Simulation summary

crystal, space group, functional, result
monoclinic Br16 Ca5 Sn3, "Cm, monoclinic", r²SCAN+rVV10, nearest-neighbour Ca–Br distance 2.86 Å; nearest-neighbour Sn–Br distance 2.94 Å
Ca2NiPd3Ge4, P-4m2, r²SCAN, Bader partial charge averaged over Ca sites 1.44 e; Bader partial charge averaged over Ni sites -0.24 e; Bader partial charge averaged over Pd sites -0.81 e; Bader partial charge averaged over Ge sites -0.05 e